Crystal	System	Method	Remark	Result
a-SiO$_{2}$ with a surface OH coverage of 4.1 per nm²	reaction [C2H5O]* + MoF6 → F* + [C2H5O]MoF5 at a full inhibitor layer of ethanol (bound by EtOH + OH* → C2H5O* + H2O; 3.4 per nm²), less one molecule per cell,, 1.45 nm² cell, gas at 10 Pa	transition-state theory on HSE06-D3(BJ)//r²SCAN+rVV10	not checked against measurements; one patch of a glass that a learned potential made; the slab has a lower form; with estimated vibrations	log10 of the rate constant from the adsorbed state in s⁻¹ at 400 °C 0.6
am-InGaZnO$_{4}$	In atom (bonded to 6 O; to 5 O without the defect; 3.95 Å from the defect) at interstitial H (charge -1; as H on metal; nearest metals Ga at 1.6 Å, In at 2.1 Å, In at 2.7 Å, Zn at 3.3 Å and In at 3.4 Å)	HSE06 on r²SCAN geometries	such values missed their lab check, which had only other elements; a learned potential made the glass; usually not the lowest form at this charge	¹¹⁵In C_Q -301 MHz
second transition state in the aqueous cleavage of the Si-O bond of Si(CH(CH3)2)(OH)2-OSiH3 (a cluster model of a low-k film or a silane's monolayer) by HF	3 further explicit waters, etchant at 1 mol/L, associative path; at this point: H transfer	ωB97M-V/SMD//B3LYP-D4	-	Wiberg bond index of the Si–O bond to the leaving group 0.41; q$_{IAO}$(central Si) 1.80 e; charge of the departing O atom in the intrinsic atomic orbital basis -0.92 e
Si(100)-(2×1), with one NH2 and one H on each dimer, and every NH2 on the same side of the row	Al atom (bonded to 2 C and Cl, and to N of the surface) of intact adsorbed AlMe2Cl, coverage 0.85 per nm²	HSE06 ΔSCF on r²SCAN+rVV10 geometries	its lab check passed, but had no case like this; its calibration, in a metal, may not carry over	Al 2p3/2 binding energy (referenced to the vacuum level of the adsorbate-free surface, calibrated to one measured line) 77.29 eV